Calculated properties

| Crystal | Symmetry | Functional | Result |
|---|---|---|---|
| YCr₂Al₂₀ intermetallic | Fd3̄m | r²SCAN | elastic constant (C11) 166 GPa; elastic constant (C12) 57.5 GPa; elastic constant (C44) 59.8 GPa |
| manganese iron oxide (Mn₅Fe₄O₁₂) | P1̄ | r2SCAN+U | hole mass (at 4° from [110]) 2.7 m_e; hole mass (at 13° from [1−10]) 6.8 m_e; hole mass (at 12° from the normal to the ab plane) 33 m_e |
| TiTc₄Al intermetallic | Cmmm | r²SCAN | mean Bader basin volume (Ti) 9.2 Å³; mean Bader basin volume (Tc) 17.4 Å³; mean Bader basin volume (Al) 6.9 Å³ |
| Nb3Zn3C | Fd-3m | r²SCAN | electrons per atom (filled shells, Nb 4d) 4.4; band centre from the Fermi level (filled shells, Nb 4d) -2.47 eV; electrons per atom (filled shells, Zn 3d) 9.9; band centre from the Fermi level (filled shells, Zn 3d) -7.43 eV; electrons per atom (filled shells, C 2p) 3.2; band centre from the Fermi level (filled shells, C 2p) -4.22 eV |
| rubidium cobalt hydride (Rb₂CoH₅) | P4/mmm | HSE06 | calculated band gap 3.1 eV |
| calcium copper silicide (Ca₂CuSi) | Amm2 | r²SCAN | permittivity at 633 nm (ε1) 2.6; permittivity at 633 nm (ε2) 11 |
| lanthanum gold silicide (La₃Au₄Si₄) | Immm | r²SCAN | elastic constant (C44) 56.2 GPa; elastic constant (C55) 68.2 GPa; elastic constant (C66) 48.4 GPa |
| NbAg₂Zn₃ intermetallic | P4/mmm | r²SCAN | electrons per atom (filled shells, Nb 4d) 4.8; band centre from the Fermi level (filled shells, Nb 4d) -1.92 eV; electrons per atom (filled shells, Ag 4d) 9.9; band centre from the Fermi level (filled shells, Ag 4d) -5.25 eV; electrons per atom (filled shells, Zn 3d) 10; band centre from the Fermi level (filled shells, Zn 3d) -7.54 eV |
| calcium magnesium manganese oxide (CaMg₆MnO₈) | P4/mmm | r2SCAN+U | mean electron effective mass 0.36 m_e |
| sodium plutonium hafnium sulfide (Na₄Pu₃HfS₈) | R3̄m | r²SCAN | states at Fermi level with spin-orbit coupling 0.75 per eV per atom |
| Hf₆MnIn₂ intermetallic | P6̄2m | r²SCAN | states at the Fermi level 0.62 per eV per atom |
| titanium vanadium carbide (Ti₅VC₄) | C2/m | r²SCAN | width of hyperbolic range 0.00 eV; mean interband ε2 from 800 to 2500 nm 37 |